Calculations on a Si dangling bond (backed by three Si, a centre of the Pb family) near the interface of SiO2 layer on Si(001) (model no. 2) (1.2 Å into the Si from interface 2, total charge 0, reaction: Si-H + NH3 → Si-NH2 + H2) with r²SCAN (remark: one path at one site in one model; the bonds that change differ from those named; not checked against measurements) yield an E(initial) w.r.t. isolated passivated site (q = 0) + gas-phase NH3 of -0.01 eV and an energy of the activated complex (ref. charge-neutral passivated site alone and free NH3) of 1.98 eV.